Zr5Sb3S (space group P63/mcm)
functional: r²SCAN
middle principal plasma frequency normalised by the highest: 0.68
solar absorptivity of a planar surface: 43 %
visible light transmission (VLT) at 10 nm film thickness: 29 %
−ε′/ε″ (633 nm): 0.26
R at 633 nm: 58 %
ΔR between polarizations at 633 nm: 14 points

Pd3Te2 (space group Cmcm)
functional: r²SCAN
middle principal plasma frequency normalised by the highest: 0.95
solar absorptivity of a planar surface: 35 %
visible light transmission (VLT) at 10 nm film thickness: 38 %
−ε′/ε″ (800 nm): 0.71
R at 800 nm: 72 %
ΔR between polarizations at 800 nm: 0 points

MnP-type WP (space group Pnma)
functional: r²SCAN
middle principal plasma frequency normalised by the highest: 0.93
solar absorptivity of a planar surface: 45 %
visible light transmission (VLT) at 200 nm film thickness: 0.00 %
−ε′/ε″ (555 nm): 0.00
R at 555 nm: 53 %
ΔR between polarizations at 555 nm: 4 points

Sn7La3 (space group Cmmm)
functional: r²SCAN
middle principal plasma frequency normalised by the highest: 0.88
solar absorptivity of a planar surface: 34 %
visible light transmission (VLT) at 10 nm film thickness: 22 %
−ε′/ε″ (633 nm): 0.22
R at 633 nm: 62 %
ΔR between polarizations at 633 nm: 5 points

α-Ta3P
functional: r²SCAN
middle principal plasma frequency normalised by the highest: 0.92
solar absorptivity of a planar surface: 42 %
visible light transmission (VLT) at 10 nm film thickness: 19 %
−ε′/ε″ (633 nm): 0.00
R at 633 nm: 55 %
ΔR between polarizations at 633 nm: 0 points

Ga10Hf11 (space group I4/mmm)
functional: r²SCAN
middle principal plasma frequency normalised by the highest: 0.79
solar absorptivity of a planar surface: 45 %
visible light transmission (VLT) at 10 nm film thickness: 22 %
−ε′/ε″ (633 nm): 0.00
R at 633 nm: 55 %
ΔR between polarizations at 633 nm: 3 points

1T-TiSe2
functional: r²SCAN
middle principal plasma frequency normalised by the highest: 1
solar absorptivity of a planar surface: 57 %
visible light transmission (VLT) at 10 nm film thickness: 55 %
−ε′/ε″ (633 nm): 0.20
R at 633 nm: 49 %
ΔR between polarizations at 633 nm: 30 points

Pd2Rh7Pr3 (space group R-3m)
functional: r²SCAN
middle principal plasma frequency normalised by the highest: 1
solar absorptivity of a planar surface: 34 %
visible light transmission (VLT) at 10 nm film thickness: 20 %
−ε′/ε″ (633 nm): 0.36
R at 633 nm: 65 %
ΔR between polarizations at 633 nm: 10 points

Ir7Y4Ge6 (space group Im-3m)
functional: r²SCAN
middle principal plasma frequency normalised by the highest: 1
solar absorptivity of a planar surface: 54 %
visible light transmission (VLT) at 10 nm film thickness: 18 %
−ε′/ε″ (633 nm): 0.00
R at 633 nm: 48 %
ΔR between polarizations at 633 nm: 0 points

Pd2MgCa2 (space group Immm)
functional: r²SCAN
middle principal plasma frequency normalised by the highest: 0.95
solar absorptivity of a planar surface: 35 %
visible light transmission (VLT) at 10 nm film thickness: 47 %
−ε′/ε″ (633 nm): 0.86
R at 633 nm: 65 %
ΔR between polarizations at 633 nm: 21 points

Sn2Co (space group I4/mcm)
functional: r²SCAN
middle principal plasma frequency normalised by the highest: 1
solar absorptivity of a planar surface: 43 %
visible light transmission (VLT) at 10 nm film thickness: 21 %
−ε′/ε″ (633 nm): 0.00
R at 633 nm: 53 %
ΔR between polarizations at 633 nm: 4 points

WHoC2 (space group Pnma)
functional: r²SCAN
middle principal plasma frequency normalised by the highest: 0.87
solar absorptivity of a planar surface: 50 %
visible light transmission (VLT) at 200 nm film thickness: 0.00 %
−ε′/ε″ (555 nm): 0.00
R at 555 nm: 47 %
ΔR between polarizations at 555 nm: 6 points

Rh5Cu (space group P-3m1)
functional: r²SCAN
middle principal plasma frequency normalised by the highest: 1
solar absorptivity of a planar surface: 17 %
−ε′/ε″ (1064 nm): 1.31
R at 1064 nm: 88 %
ΔR between polarizations at 1064 nm: 0 points

PtMn (space group P4/mmm)
functional: r²SCAN
middle principal plasma frequency normalised by the highest: 1
solar absorptivity of a planar surface: 39 %
visible light transmission (VLT) at 10 nm film thickness: 9 %
−ε′/ε″ (300 nm): 0.53
R at 300 nm: 56 %
ΔR between polarizations at 300 nm: 8 points

Mn7Ti5 (space group P-3m1)
functional: r²SCAN
middle principal plasma frequency normalised by the highest: 1
solar absorptivity of a planar surface: 41 %
visible light transmission (VLT) at 10 nm film thickness: 20 %
−ε′/ε″ (633 nm): 0.03
R at 633 nm: 58 %
ΔR between polarizations at 633 nm: 4 points

Au2Mg3Tm (space group P-62m)
functional: r²SCAN
middle principal plasma frequency normalised by the highest: 0.86
solar absorptivity of a planar surface: 29 %
visible light transmission (VLT) at 10 nm film thickness: 24 %
−ε′/ε″ (633 nm): 0.72
R at 633 nm: 69 %
ΔR between polarizations at 633 nm: 1 points

Al2CoY (space group Cmcm)
functional: r²SCAN
middle principal plasma frequency normalised by the highest: 0.86
solar absorptivity of a planar surface: 44 %
visible light transmission (VLT) at 10 nm film thickness: 25 %
−ε′/ε″ (633 nm): 0.00
R at 633 nm: 51 %
ΔR between polarizations at 633 nm: 10 points

Cu8Ni4Y (space group I4/mmm)
functional: r²SCAN
middle principal plasma frequency normalised by the highest: 1
solar absorptivity of a planar surface: 35 %
visible light transmission (VLT) at 200 nm film thickness: 0.00 %
−ε′/ε″ (555 nm): 0.32
R at 555 nm: 59 %
ΔR between polarizations at 555 nm: 0 points

AlNb3C2 (space group P63/mmc)
functional: r²SCAN
middle principal plasma frequency normalised by the highest: 1
solar absorptivity of a planar surface: 44 %
visible light transmission (VLT) at 10 nm film thickness: 17 %
−ε′/ε″ (633 nm): 0.00
R at 633 nm: 62 %
ΔR between polarizations at 633 nm: 9 points

FeCo2 (space group I4/mmm)
functional: r²SCAN
middle principal plasma frequency normalised by the highest: 1
solar absorptivity of a planar surface: 35 %
visible light transmission (VLT) at 200 nm film thickness: 0.00 %
−ε′/ε″ (555 nm): 0.00
R at 555 nm: 47 %
ΔR between polarizations at 555 nm: 5 points

PtLaGeSi (space group Cmcm)
functional: r²SCAN
middle principal plasma frequency normalised by the highest: 0.91
solar absorptivity of a planar surface: 46 %
visible light transmission (VLT) at 10 nm film thickness: 28 %
−ε′/ε″ (633 nm): 0.00
R at 633 nm: 48 %
ΔR between polarizations at 633 nm: 6 points

B2 CuSc
functional: r2SCAN+rVV10
middle principal plasma frequency normalised by the highest: 1
solar absorptivity of a planar surface: 39 %
visible light transmission (VLT) at 10 nm film thickness: 54 %
−ε′/ε″ (633 nm): 0.42
R at 633 nm: 48 %
ΔR between polarizations at 633 nm: 0 points

MgPd6Tl (space group I4mm)
functional: r²SCAN
middle principal plasma frequency normalised by the highest: 1
solar absorptivity of a planar surface: 35 %
visible light transmission (VLT) at 10 nm film thickness: 23 %
−ε′/ε″ (633 nm): 0.38
R at 633 nm: 62 %
ΔR between polarizations at 633 nm: 1 points

Sn2Pd2Mg (space group P-3m1)
functional: r²SCAN
middle principal plasma frequency normalised by the highest: 0.75
solar absorptivity of a planar surface: 44 %
visible light transmission (VLT) at 10 nm film thickness: 19 %
−ε′/ε″ (633 nm): 0.00
R at 633 nm: 53 %
ΔR between polarizations at 633 nm: 5 points

ordered VW0.5Mo0.5 (space group Fm-3m)
functional: r²SCAN
middle principal plasma frequency normalised by the highest: 1
solar absorptivity of a planar surface: 34 %
visible light transmission (VLT) at 200 nm film thickness: 0.00 %
−ε′/ε″ (555 nm): 0.00
R at 555 nm: 58 %
ΔR between polarizations at 555 nm: 0 points

Sn2Zr (space group Fddd)
functional: r2SCAN+rVV10
middle principal plasma frequency normalised by the highest: 0.97
solar absorptivity of a planar surface: 43 %
visible light transmission (VLT) at 10 nm film thickness: 20 %
−ε′/ε″ (633 nm): 0.00
R at 633 nm: 53 %
ΔR between polarizations at 633 nm: 9 points

HfNi2Si3 (space group I4/mmm)
functional: r²SCAN
middle principal plasma frequency normalised by the highest: 1
solar absorptivity of a planar surface: 47 %
visible light transmission (VLT) at 10 nm film thickness: 21 %
−ε′/ε″ (300 nm): 0.00
R at 300 nm: 46 %
ΔR between polarizations at 300 nm: 2 points

Ag3SbSe4 (space group I-42m)
functional: r2SCAN+rVV10
remark: only rough, in a semimetal
middle principal plasma frequency normalised by the highest: 1

TaPbS2 (space group P63/mmc)
functional: r²SCAN
middle principal plasma frequency normalised by the highest: 1
solar absorptivity of a planar surface: 51 %
visible light transmission (VLT) at 200 nm film thickness: 0.00 %
−ε′/ε″ (555 nm): 0.00
R at 555 nm: 37 %
ΔR between polarizations at 555 nm: 19 points

CsCl-type YSb
functional: r²SCAN
middle principal plasma frequency normalised by the highest: 1
solar absorptivity of a planar surface: 50 %
visible light transmission (VLT) at 10 nm film thickness: 35 %
−ε′/ε″ (633 nm): 0.00
R at 633 nm: 35 %
ΔR between polarizations at 633 nm: 0 points

FeTi2Si2 (space group C2/m)
functional: r2SCAN+rVV10
middle principal plasma frequency normalised by the highest: 0.94
solar absorptivity of a planar surface: 46 %
visible light transmission (VLT) at 10 nm film thickness: 24 %
−ε′/ε″ (633 nm): 0.00
R at 633 nm: 53 %
ΔR between polarizations at 633 nm: 5 points

Ni8Nb (space group I4/mmm)
functional: r2SCAN+rVV10
middle principal plasma frequency normalised by the highest: 0.94
solar absorptivity of a planar surface: 33 %
visible light transmission (VLT) at 10 nm film thickness: 13 %
−ε′/ε″ (1064 nm): 0.00
R at 1064 nm: 66 %
ΔR between polarizations at 1064 nm: 3 points